Simulation summary

r2SCAN+D3(BJ) gives S (P3$_{2}$21) an orientationally averaged effective hole mass (harmonic average) of 1.445 m₀.
vdW-DF2 predicts that Ge$_{3}$Si$_{3}$N$_{8}$ (P$\bar{6}$) (remark: doubtful: it includes the strain energy of another functional's geometry) has a formation energy per atom of -0.48 eV atom⁻¹.
GGA-PBE gives ZrHfBa$_{2}$Se$_{6}$ (P$\bar{3}$m1) a cell volume per atom of 29.0 Å³ per atom.
GW (G0W0 from PBE) predicts that In2AlGaTe6 (P1) has a calculated direct band gap of 1.304 eV.